triclinic TcAgH2Cl8 (P-1) / r²SCAN+rVV10 shifted to the HSE06 gap / refractive index at 589 nm (at 8° from c): 1.66 / refractive index at 589 nm (at 32° from a): 1.95 / refractive index at 589 nm (at 33° from b): 2.27
monoclinic calcium vanadium oxide (Ca2V3O8) (C2/m) / r²SCAN+U shifted to the HSE06 gap / refractive index at 589 nm (at 4° from a): 2.01 / refractive index at 589 nm (along b): 2.22 / refractive index at 589 nm (nearly perpendicular to the ab plane): 2.42
orthorhombic strontium tin telluride (SrSn2Te3) (Immm) / r²SCAN+rVV10 shifted to the HSE06 gap / refractive index at 589 nm (along a): 5.36 / refractive index at 589 nm (along b): 3.44 / refractive index at 589 nm (along c): 5.16
Fr2CaI2Cl2 (I4/mmm) / r²SCAN+rVV10 shifted to the HSE06 gap / refractive index at 589 nm (across c): 1.81 / refractive index at 589 nm (along c): 1.83
triclinic SbPO2F6 (P-1) / r²SCAN+rVV10 shifted to the HSE06 gap / refractive index at 589 nm (at 38° from c): 1.47 / refractive index at 589 nm (at 55° from c): 1.48 / refractive index at 589 nm (at 31° from b): 1.49
C15H18N4O2 (P-1) / r²SCAN+rVV10 shifted to the HSE06 gap / refractive index at 589 nm (at 22° from c): 1.68 / refractive index at 589 nm (at 59° from b): 1.81 / refractive index at 589 nm (at 31° from b): 1.82
Li(H2Se)(SeH) (C2/m) / r²SCAN+rVV10 shifted to the HSE06 gap / refractive index at 589 nm (at 14° from c): 1.76 / refractive index at 589 nm (at 34° from a): 1.99 / refractive index at 589 nm (along b): 2.00
monoclinic CrCsP2O2Se4S (C2) / r²SCAN+rVV10 shifted to the HSE06 gap / refractive index at 589 nm (at 39° from a): 2.13 / refractive index at 589 nm (at 43° from c): 2.52 / refractive index at 589 nm (along b): 2.76
Tl3HoEr2Te6 (C2/m) / r²SCAN+rVV10 shifted to the HSE06 gap / refractive index at 589 nm (along b): 3.45 / refractive index at 589 nm (along a): 3.45 / refractive index at 589 nm (perpendicular to the ab plane): 3.54
C10H10ClCrNO3 (P-1) / r²SCAN+rVV10 shifted to the HSE06 gap / refractive index at 589 nm (at 41° from b): 1.69 / refractive index at 589 nm (at 38° from a): 2.01 / refractive index at 589 nm (at 13° from c): 2.22
trigonal cesium strontium tin bromide (Cs3SrSn2Br9) (P-3m1) / r²SCAN+rVV10 shifted to the HSE06 gap / refractive index at 589 nm (across c): 2.15 / refractive index at 589 nm (along c): 2.13
monoclinic zinc palladium fluoride (ZnPdF4) (C2/c) / r²SCAN shifted to the HSE06 gap / refractive index at 589 nm (at 18° from c): 1.68 / refractive index at 589 nm (along b): 1.68 / refractive index at 589 nm (at 61° from a): 1.72
monoclinic barium magnesium antimonide (Ba2Mg2Sb3) (C2/m) / r²SCAN+rVV10 shifted to the HSE06 gap / refractive index at 589 nm (at 58° from a): 3.46 / refractive index at 589 nm (along b): 3.52 / refractive index at 589 nm (at 22° from c): 3.80
triclinic C8H10CuN6S2 (P-1) / r²SCAN+rVV10 shifted to the HSE06 gap / refractive index at 589 nm (at 29° from a): 1.67 / refractive index at 589 nm (at 49° from c): 1.87 / refractive index at 589 nm (at 24° from b): 1.99
monoclinic gadolinium tantalum oxide (GdTa3O9) (C2/m) / r²SCAN shifted to the HSE06 gap / refractive index at 589 nm (at 47° from a): 2.18 / refractive index at 589 nm (at 43° from c): 2.25 / refractive index at 589 nm (along b): 2.30
monoclinic Rb3FeP2O8 (C2/m) / r²SCAN+U shifted to the HSE06 gap / refractive index at 589 nm (at 3° from c): 1.74 / refractive index at 589 nm (nearly perpendicular to the bc plane): 1.77 / refractive index at 589 nm (nearly perpendicular to the ac plane): 1.77